Q: What does RPBE at r²SCAN's lattice give for N on the S site in cubic ZnS (defect charge -1, local symmetry Td)?
A: The ⟨d(N–Zn)⟩ (defect N, 4 neighbors, 64-site cell, 1 k-point) is 1.965 angstrom.

Task: estimate the DFT-r2SCAN result for N on the Se site in ZnSe (defect charge -1, local symmetry Td).
Answer: ⟨d(N–Zn)⟩ (defect N, 4 neighbors, 64-site cell, 1 k-point) 1.968 angstrom and total spin moment m_spin 0 μ_B